* SnO(001) (P4/nmm) covered by Bi3Se4(0001) (R-3m): r2SCAN+rVV10 (remark: this method failed a lab check: work of separation) work of separation 0.28 J/m²
* interface between Ru(0001) and layered boron nitride-structured BN(0001): r2SCAN+rVV10 (remark: this method failed its lab check) work of separation 0.71 J/m², work of adhesion (at most twice the metal's surface energy) 0.71 J/m², contact angle 141 degrees
* MoSi2(101) (I4/mmm) covered by NbIr(101) (P4/mmm): r2SCAN+rVV10 work of separation 4.02 J/m², shortest distance across 2.26 Å, contact potential -0.71 eV
* P-4m2 CdZnTe2(001) [zincblende (100)] on I4/mcm Ba3TiS5(001): r2SCAN+rVV10 work of separation 0.83 J/m², shortest distance across 2.16 Å, interface dipole 1.02 eV